amorphous indium gallium zinc oxide with an atomic ratio of In:Ga:Zn = 1:2:1, O vacancy holding one H (charge 0; as H on metal; the missing O was bonded to 1 In, 1 Ga and 1 Zn; nearest metals Zn at 1.7 Å, Ga at 2.0 Å, In at 2.6 Å, Ga at 3.1 Å and Ga at 3.3 Å) by r²SCAN (remark: not checked against measurements; a learned potential made the glass; it may ionize in a larger cell; this form is never the stable one in HSE06) → standard deviation of the whole ESR pattern from In, Ga and H hyperfine splittings 174.0 mT, standard deviation of the whole ESR pattern from In, Ga and H hyperfine splittings (without the nucleus that adds most) 121.4 mT, participation ratio of the spin (as a share of a cell of about 170 atoms) 0.034
amorphous In-Ga-O with In:Ga = 1:5, O vacancy (charge +1) by LAK on r2SCAN geometries (remark: not checked against measurements; a learned potential made the glass; such forms are almost never the stable ones; some sites may ionize in a larger cell; some sites aren't minima in HSE06) → standard deviation of the whole ESR pattern from In, Ga and H hyperfine splittings (mean over 27 sites) 146.4 mT, standard deviation of the whole ESR pattern from In, Ga and H hyperfine splittings (lowest of 27 sites) 52.1 mT, standard deviation of the whole ESR pattern from In, Ga and H hyperfine splittings (highest of 27 sites) 711.0 mT, scatter (1σ) of the standard deviation of the whole ESR pattern from In, Ga and H hyperfine splittings (over 27 sites) 140.0 mT